When the (0 0 1) facet of Al₃Ni₂La₅ [Cmcm] (no spin) is calculated with r2SCAN, the surface formation energy is 1.0 J/m2.

We ran r2SCAN on IrCuB [Fdd2] and found that its modulus of rigidity is 72 GPa and its modulus of elasticity in tension is 193 GPa.

We ran r2SCAN on Ni2Sb3 [P63/mmc] and found that its calculated density is 8.09 g/cm3, its energy above the convex hull of competing phases is 67 meV/atom, its cohesive energy (E_coh) is 3.54 eV per atom and its density of states at the Fermi energy is 0.40 per eV per atom.

We ran r2SCAN+rVV10 on Tb₅GeTe₄ [I4/m] and found that its E_f is -1.6 eV per atom.

We ran r2SCAN with the coupling to phonons on PdNiGe [P4/nmm] and found that its Sommerfeld constant from r2SCAN with any spin-orbit coupling correction included is 1.25 mJ/(mol K²).

We ran G₀W₀@r2SCAN (with r2SCAN's spin-orbit coupling added) on Lu2S3 [R-3c] and found that its computed smallest direct gap from G0W0 with spin-orbit coupling is 4.39 eV and its computed offset of the smallest direct gap above the band gap in G0W0 with SOC is 0.36 eV.

When the (0 1 1) facet of AlU [Pmma] is calculated with r2SCAN, the surface formation energy is 1.4 J/m2.

When ZrSrTeO₆ [P312] is calculated with r2SCAN, the r2SCAN electronic dielectric constant is 3.41.

When Pt₂CsP₂ [C2/m] is calculated with Eliashberg theory (on r2SCAN's linear response, with PBEsol's spin-orbit correction), the Sommerfeld constant from r2SCAN with any spin-orbit coupling correction included is 5.07 mJ/(mol K²), the anisotropic Eliashberg Tc (r2SCAN, with any spin-orbit correction) is 1.5 K, the EPC constant λ is 0.52, the superconducting critical temperature Tc (isotropic Migdal–Eliashberg, r2SCAN, with any spin–orbit coupling correction) is 1.1 K, the clean-limit London penetration depth (r2SCAN, with any spin-orbit correction) is 71 nm and the clean-limit coherence length (r2SCAN, with any SOC correction) is 528 nm.

When MoSc₂Ge₂ [P4/mbm] is calculated with r2SCAN, the largest atom-resolved magnetic moment is 0.92 μ_B, the magnetisation μ0M is 0.00 T, the abs(P(EF)) is 0.00 % and the energy of the lowest non-ferromagnetic order relative to the ferromagnetic state is -27 meV per magnetic atom.

When the (213̄0) facet of GaInPd₂ [P6₃/mmc] is calculated with r2SCAN, the vacuum work function is 4.4 eV.

When trimagnesium dinitride (Mg₃N₂) [Ia3̄] is calculated with BSE on r2SCAN, the nitrogen K-edge XANES linear dichroic signal is 0.00 Mb and the Bethe-Salpeter exciton binding energy Eb of the first N 1s absorption peak is -1.0 eV.

When V₂HfO₆ [Pbcn] is calculated with r2SCANh, the E_f is -3.1 eV per atom.

When Sc5As4Te [P63/mmc] is calculated with PBEsol, the calculated density is 5.24 g/cm3, the energy above the convex hull of competing phases is 4 meV/atom and the density of states at the Fermi energy is 0.24 per eV per atom.

We ran r2SCAN on the (1 1 4) facet of Ir₃MoHf₄ [I4/mmm] and found that its vacuum work function is 4.4 eV.

We ran PBEsol, with HSE06's band energies on Li2WS4 [P-42m] and found that its electron weighted mobility μw (mobility × DOS mass^(3/2)) is 52 cm²/Vs and its μe ∥ c in a uniaxial crystal is 40 cm²/Vs.